r2SCAN+SOC gives Sr2Rh (No. 225) a near-Fermi-level density of states (DOS, window half-width ≈ 0.2 eV) of 0.948 states/eV per atom.
HSE predicts that TaWTi (No. 38) has a near-Fermi-level density of states (DOS, window half-width ≈ 0.2 eV) of 0.821 states/eV per atom.
TM predicts that BaAgGa3 (No. 119) has a near-Fermi-level density of states (DOS, window half-width ≈ 0.2 eV) of 0.441 states/eV per atom.
OFR2 gives AlLaZnIn2 (No. 119) (using the MgLaZnIn2 cell parameters) a near-Fermi-level density of states (DOS, window half-width ≈ 0.2 eV) of 0.469 states/eV per atom.
MS1 gives LaCoGe3 (No. 107) a near-Fermi-level density of states (DOS, window half-width ≈ 0.2 eV) of 0.360 states/eV per atom.
GGA-PBEsol gives Pt3Pd3Ge2Si (P-6) a near-Fermi-level density of states (DOS, window half-width ≈ 0.2 eV) of 0.193 states/eV per atom, a Voigt–Reuss–Hill shear modulus of 48.33 GPa, a polycrystalline Young's modulus (Hill) of 134.2 GPa, a stiffness matrix element C11 of 265.9 GPa, a stiffness matrix element C12 of 184.3 GPa and a stiffness matrix element C13 of 182.0 GPa.
r²SCAN predicts that Ge4AsP3 (No. 107) (under 3 GPa) has a near-Fermi-level density of states (DOS, window half-width ≈ 0.2 eV) of 0.191 states/eV per atom.
r²SCAN gives Sr2CdSi (No. 38) a near-Fermi-level density of states (DOS, window half-width ≈ 0.2 eV) of 0.611 states/eV per atom, a Fermi-surface average of v_F of 2.490 10⁵ m/s, an intraband plasma frequency ω_p (isotropic average) of 1.942 eV and a mean ρ_0 × λ over crystal directions of 38.27 10⁻¹⁶ Ω m².
HSE predicts that AgSn2 (No. 58) has a near-Fermi-level density of states (DOS, window half-width ≈ 0.2 eV) of 0.338 states/eV per atom.
HSE predicts that HfTiAl2 (No. 123) has a near-Fermi-level density of states (DOS, window half-width ≈ 0.2 eV) of 0.558 states/eV per atom and a Fermi-surface average of v_F of 5.336 10⁵ m/s.
r²SCAN predicts that SnGe4C (No. 119) (+1.5% biaxial strain in (001), no Poisson relaxation) (remark: doubtful: the average over energy may be far from the value at the Fermi level itself, and can even change the other way) has a near-Fermi-level density of states (DOS, window half-width ≈ 0.2 eV) of 0.171 states/eV per atom.
r2SCAN+D3(BJ) gives Au2ZrAl (No. 123) (using the Au2AgAl cell parameters) (remark: doubtful) a near-Fermi-level density of states (DOS, window half-width ≈ 0.2 eV) of 0.601 states/eV per atom and a Fermi-surface average of v_F of 5.671 10⁵ m/s.
HSE gives Sn3S2SeTe3 (No. 146) a near-Fermi-level density of states (DOS, window half-width ≈ 0.2 eV) of 0.212 states/eV per atom.
optB86b-vdW predicts that YGe3 (Cmcm) (+2% uniaxial strain along [010], other dimensions held) has a near-Fermi-level density of states (DOS, window half-width ≈ 0.2 eV) of 0.309 states/eV per atom.
HISS gives Mo3Ni2 (No. 12) a near-Fermi-level density of states (DOS, window half-width ≈ 0.2 eV) of 0.365 states/eV per atom.
LAK predicts that PtAg (Pm-3m) has a near-Fermi-level density of states (DOS, window half-width ≈ 0.2 eV) of 1.004 states/eV per atom and a Fermi-surface average of v_F of 3.536 10⁵ m/s.
DFT-LDA gives BaMgAuAg (No. 160) a near-Fermi-level density of states (DOS, window half-width ≈ 0.2 eV) of 0.496 states/eV per atom and a Fermi-surface average of v_F of 5.838 10⁵ m/s.
PBEsol+SOC gives W2VSe4Te2 (No. 156) a near-Fermi-level density of states (DOS, window half-width ≈ 0.2 eV) of 0.261 states/eV per atom, a largest on-site spin moment of 0.763 μB and a maximum on-site orbital magnetic moment (absolute value) of 0.015 μB.
MS1 predicts that BaZn (No. 123) (using the BaMg cell parameters) has a near-Fermi-level density of states (DOS, window half-width ≈ 0.2 eV) of 0.857 states/eV per atom and a Fermi-surface average of v_F of 5.410 10⁵ m/s.
r²SCAN predicts that AgSnBi (F-43m) has a near-Fermi-level density of states (DOS, window half-width ≈ 0.2 eV) of 0.324 states/eV per atom, a Fermi-surface average of v_F of 5.952 10⁵ m/s, a stiffness matrix element C11 of 77.47 GPa, a stiffness matrix element C12 of 51.16 GPa and a stiffness matrix element C44 of -4.96 GPa.
r²SCAN predicts that La5Ag (P4/mmm) (+3% biaxial strain in the (110) plane) has a near-Fermi-level density of states (DOS, window half-width ≈ 0.2 eV) of 1.501 states/eV per atom, a strain energy of 6.212 meV per atom and an average of the two in-plane principal stresses (tension taken as positive) of 0.914 GPa.
HSE predicts that La2AgAu (No. 38) has a near-Fermi-level density of states (DOS, window half-width ≈ 0.2 eV) of 0.614 states/eV per atom and a Fermi-surface average of v_F of 4.096 10⁵ m/s.
HSEsol predicts that In3NSb2 (No. 119) has a near-Fermi-level density of states (DOS, window half-width ≈ 0.2 eV) of 0.118 states/eV per atom.
vdW-DF3-opt2 gives YIr2GeP (No. 107) a near-Fermi-level density of states (DOS, window half-width ≈ 0.2 eV) of 0.365 states/eV per atom.